Co-atom interstitial in amorphous SiCN:H film material with hydrogen concentration of 39 at.%, charge +2, mean over cells' lowest sites; r²SCAN (remark: the glass is a bond-switching model); net atomic charge of Co from Bader analysis: 1.03 e; total spin moment M_tot: 2.5 Bohr magnetons
Ca-doped SrTiO3 perovskite (4 Ca replacing Sr per 8 f.u.), one quasi-random cell, (001) film at +3% biaxial strain, space group Pm; r2SCAN+rVV10 (remark: not checked against measurements; for one orientation of the dopants); largest O displacement magnitude u_max from ideal positions: 0.43 Å
monoclinic HfO2 (space group P21/c), Mg on Hf's site, charge 0, atom: Hf with 6 O at 2.04 to 2.20 Å, 3.7 Å from the defect; r2SCAN ΔSCF (remark: such values missed their lab check, which had only other elements; the frozen core may make Hf's shifts 10 to 20% too large); Hf 4f core-level shift (CLS) referenced to the ideal bulk crystal: 0.09 eV; initial-state term of ΔEB(Hf 4f) (defective minus perfect crystal): 0.08 eV; final-state relaxation contribution to the Hf 4f BE shift from the perfect-lattice value: 0.01 eV
layered hexagonal polymorph of AlN (kept unbuckled) containing 4.17% hafnium in its cation sublattice and 4.17% carbon in its anion sublattice, stress-free, one quasi-random Al46Hf2C2N46 cell; r2SCAN+rVV10 (remark: not checked against measurements); cell parameter a: 3.312 Å; c lattice parameter: 4.188 Å